Simulation summary

tetragonal Sc2Co6B (I4/mmm, #139); DFT (r2SCAN); density 7.08 g/cm³; energy above competing phases 114 meV/atom; cohesive energy 4.89 eV/atom; states at Fermi level 0.42 per eV per atom
Th5N6 (Cmcm); DFT (r2SCAN); density 10.92 g/cm³; energy above competing phases 81 meV/atom; cohesive energy 7.03 eV/atom; states at Fermi level 0.28 per eV per atom
hexagonal ZnTi4N3 (P6_3/mmc, #194); DFT (r2SCAN); volume 11.2 Å³/atom
monoclinic AcRhSi3(11-2) (C2/m, #12); DFT (r2SCAN); work function 4.01 eV
trigonal Ti3B4O6N4 (P312, #149); DFT (r2SCAN); net moment 0.00 μB/atom
Mg5RhPd5Pb (P4/mmm), (001) surface; DFT (r2SCAN); adsorption energy of whole H2S in r2SCAN -0.17 eV
cubic Ni5Cu2Zn6(100) (I-43m, #217), non-spin-polarized; DFT (r2SCAN); surface energy 1.65 J/m2
hexagonal Y2Sc2O4(OH)2Se (P6_3/mmc, #194); vdW-DF-cx; calculated band gap 1.54 eV
cubic HfTe3O8 (Ia-3, #206); derived from a search for surface states (r²SCAN) (remark: may differ on a face or cut of like energy; the crystal distorts in a learned potential); share of the crystal's semilocal gap that the face keeps 87 %
NaSr5GeSe5 (Cm), neutral Se vacancy, Se-rich; DFT (r2SCAN); defect formation energy 4.29 eV
trigonal SnMo2O8 (P-31c, #163); r²SCAN+rVV10; density 4.48 g/cm³; energy above competing phases 56 meV/atom; cohesive energy 5.48 eV/atom
ilmenite cadmium metatitanate (R-3, #148), v_O; the study of a defect in HSE06 (on r²SCAN's structures); defect's donor level by HSE06, below the conduction-band bottom 1.54 eV; distance of the anion vacancy's deepest level from a band edge, by HSE06 1.54 eV
rhombohedral Gd15CuO24 (R-3, #148); DFT (r2SCAN); volume 15.4 Å³/atom
triclinic BaHf3V8O24 (P-1, #2); hybrid DFT (HSE06); volume 14.3 Å³/atom
tetragonal Fe3Co4Al (P4/mmm, #123); DFT (r2SCAN); energy of formation -0.31 eV/atom
monoclinic Sr2ScV2O9 (P2_1/m, #11); DFT (r2SCAN) (remark: the magnetic order is undecided); net moment 0.07 μB/atom
tetragonal MgBeSi2P4 (I-4, #82); LAK; volume 19.0 Å³/atom
orthorhombic BiCdO2Br(015) (Amm2, #38); r²SCAN+D4; surface energy 0.52 J/m2
monoclinic Cu2Zn2VW3O16 (P2, #3); DFT (r2SCAN); largest atomic moment 0.87 μB; magnetisation 0.14 T; size of the spin polarisation at Fermi level 100 %; lead of parallel spins over the best other order 9.6 meV per magnetic atom
trigonal Li2Zr3Ta2C4N2 (P-3m1, #164); DFT (r2SCAN); density 8.13 g/cm³; energy above competing phases 146 meV/atom; cohesive energy 6.77 eV/atom; states at Fermi level 0.19 per eV per atom
monoclinic Cu2IrO3(100) (C2/m, #12), slab: large; DFT (r2SCAN); adsorption energy of H2O by r2SCAN -1.23 eV; adsorption energy of NH3 by r2SCAN -1.88 eV; adsorption energy of H2O less that of NH3 by r2SCAN 0.65 eV
cubic TaFeAs(331) (F-43m, #216), non-spin-polarized; DFT (r2SCAN) (remark: may be polar); surface energy 2.47 J/m2
trigonal RbK2Y3Pt12 (P-3m1, #164); DFT (r2SCAN); net moment 0.00 μB/atom
BeSiP2 (I-42d); HSE06 with spin-orbit coupling; calculated band gap 1.85 eV
cubic Pd6InBBi (F-43m, #216); DFT (PBEsol); volume 15.5 Å³/atom
HfV4O6 (Pnma); r²SCAN+U; net moment 0.00 μB/atom
Na3Er2IrS6 (C2/m); hybrid DFT (HSE06) (remark: 4f levels left out); calculated least direct gap 2.98 eV; calculated band gap with spin-orbit coupling 2.89 eV
Mg3HgS2Cl4 (C2/m); DFT (r2SCAN); energy of formation -1.67 eV/atom
monoclinic CaGe4O9 (C2, #5), Au_i; r²SCAN, against HSE06's band edges; defect's deepest level, from the nearer band edge 1.70 eV
rhombohedral MgSi2C2 (R-3m, #166); DFT (r2SCAN); electronic permittivity by r2SCAN 7.89
orthorhombic Th3Mn (Cmcm, #63); DFT (r2SCAN); net moment 0.00 μB/atom
monoclinic ordered Rb2Li2CuGaSe2.5S1.5(12-1) (C2, #5); DFT (r2SCAN); surface energy 0.40 J/m2